DFT results

When post-perovskite CaIrO3 is calculated with DFT (r2SCAN) (remark: doubtful: two programs disagree under PBEsol), the reflectance at 589 nm is 19.30 % and the extinction coefficient at 193 nm is 1.428. We ran DFT (r2SCAN) on platinum-site sodium in Pt2Al3 (P-3m1, #164) (1 out of 18) (remark: doubtful) and found that its substitution energy is 4.4 eV. We ran HISS on the W3Mo2Ni(110) surface (Amm2, #38) (film thickness 7.8 Å) and found that its work function is 4.3 eV. We ran hybrid DFT (HSE06) on the Hg2SiS4(101) surface (I-42m, #121) (film thickness 15.1 Å) and found that its electron affinity is 4.4 eV. When the Ti2RuNi2Al5(110) surface (P4/mmm, #123) (film thickness 8.2 Å) is calculated with DFT-PBEsol, the density of states within about 0.2 eV of the Fermi level is 0.648 states/eV per atom. We ran DFT-PBEsol on CuSnSbSe3 (P21/m) and found that its volume is 24 Å³/atom. When a neutral oxygen interstitial in CoPdSb2 (P-3m1, #164) (36-atom simulation cell, with respect to the elemental phases) is calculated with DFT-PBEsol, the defect formation energy is 0.4 eV. We ran DFT (r2SCAN) on zirconium-site titanium (next to 4 Hf, 4 Zn and 4 Zr) in HfZr4Zn3 (P4/mmm, #123) (1 out of 16) and found that its lattice constant a is 3.266 Å, its lattice constant c is 14.52 Å, its mean distance from the doped site to its 12 nearest neighbours is 3.023 Å and its change in volume per atom is -1.078 %. When the MoAs2(110) surface (Cmc21, #36) (film thickness 9.3 Å) is calculated with hybrid DFT (HSE06), the theoretical band gap is 0.0 eV. Experimentally, bulk MoAs2 (C2/m) has a band gap of 0 eV (a metal, no gap). When Ti substituting for Bi in BiCrS3 (P-1) (1 in 6) is calculated with rVV10, the substitution energy is -1.9 eV. We ran DFT-PBEsol on the Pt5Ni4Cu(110) surface (P4/mmm, #123) (film thickness 3.8 Å) and found that its density of states within about 0.2 eV of the Fermi level is 1.592 states/eV per atom, its spin polarisation near the Fermi level is -47.72 % and its largest spin moment on one atom is 0.821 μB. We ran optB88-vdW on a neutral nitrogen interstitial in Sr2Cu4GeAs3 (P-4m2, #115) (30-atom simulation cell) and found that its density of states within about 0.4 eV of the Fermi level is 0.314 states/eV per atom. When Ba2V2O5 (P4/mmm) is calculated with AM05, the density of states within about 0.4 eV of the Fermi level is 0.524 states/eV per atom. We ran hybrid DFT (HSE06) on ordered KNa0.5Li1.5NiO2 (C222, #21) and found that its largest spin moment on one atom is 0.915 μB. When Cs2RuF2Br4 (I4/mmm, #139) is calculated with r2SCAN0, the theoretical band gap is 3.4 eV. We ran DFT (LDA) on Sr2Au2Bi (P4/mbm, #127) and found that its density of states within about 0.4 eV of the Fermi level is 0.498 states/eV per atom.